Simulation summary

WC predicts that Mn2FeAl (P4/mmm) (on the lattice of Mn2FeGa) has a DOS within ~0.2 eV of E_F of 0.807 states/eV per atom, an average Fermi velocity of 2.601 10⁵ m/s, a near-E_F spin polarization of 6.00 % and a largest local magnetic moment (spin contribution) of 1.887 Bohr magnetons.
r²SCAN predicts that Ta3CN2 (Cm) has a total EPC strength λ of 0.370 and an electronic mean free path ℓ at 300 K of 5.188 nm.
WC predicts that CaMg3AsSe2Cl (Immm) has a hole effective mass m_h* harmonically averaged over directions of 0.557 m_e.
HSE06 gives ordered In0.2Al0.8P0.6Sb0.4 (R3m) a calculated VBM–CBM gap of 1.16 eV.
optB86b-vdW gives Ta3ZrW2C3 (P3m1) a DOS within ~0.2 eV of E_F of 0.484 states/eV per atom.
GGA-PBEsol predicts that Ba5In (P4/mmm) (remark: without LO-TO splitting) has a highest optical phonon frequency at Γ of 86 cm⁻¹.
rVV10 predicts that SiC2O4 (C2/c) (remark: without LO-TO splitting) has a highest optical phonon frequency at Γ of 1642 cm⁻¹.
r²SCAN predicts that Ca2YMg3 (P4/mmm) has a formation energy from the elements of -0.09 eV per atom.
HSE06 gives TiNb3C4 (Pm-3m) a calculated VBM–CBM gap of 0.00 eV.
r2SCAN+SOC gives Ga4N3As (Pmm2) a DOS within ~0.2 eV of E_F of 0.064 states/eV per atom.
r²SCAN gives Co3PtNi2 (P3m1) (remark: without LO-TO splitting) a highest optical phonon frequency at Γ of 290 cm⁻¹.
vdW-DF predicts that Ca2LaNbO6 (I4/m) (remark: doubtful) has a hole effective mass m_h* harmonically averaged over directions of 1.678 m_e.
GGA-PBEsol gives InGa3N3As (Cm) (+2% biaxial strain in the (010) plane) (remark: without LO-TO splitting) a highest optical phonon frequency at Γ of 570 cm⁻¹.
r2SCAN+D3(BJ) gives 3R-MoSSe an a-axis lattice constant of 3.237 Å, a lattice parameter c of 18.91 Å, a density ρ of 6.006 g/cm3, a mean NN distance of 2.445 Å, a shortest bond length from Se to its first coordination sphere of 2.521 Å and a largest Se–ligand distance in the first coordination shell of 2.521 Å.
r²SCAN predicts that wurtzite AlAs (P63mc) (+2.4% uniaxial strain along [0001]) has a lowest zone-center optical phonon frequency (negative if imaginary) of 79.65 cm⁻¹, a κ_l,avg (300 K) of 85.34 W m⁻¹ K⁻¹, a phonon thermal conductivity perpendicular to the c-axis at 300 K of 85.98 W m⁻¹ K⁻¹, a κ_ph ∥ c at 300 K of 84.06 W m⁻¹ K⁻¹ and a lattice thermal conductivity (κ_xx + κ_yy + κ_zz)/3 at 300 K with one isotope per element of 85.34 W m⁻¹ K⁻¹. Experiment gives unstrained AlAs (F-43m) a thermal conductivity of 84 W/(m K) (bulk, approximate value) and a thermal conductivity of 0.91 W/(cm K), or 91 W/(m K). Experiment gives unstrained AlAs (sphalerite, F-43m) a thermal conductivity of 84 W/(m K) (300 K).
HSE06+D3(BJ) gives YTlSe3 (R3m) (remark: doubtful: it includes the strain energy of another functional's geometry) a formation energy from the elements of -1.16 eV per atom.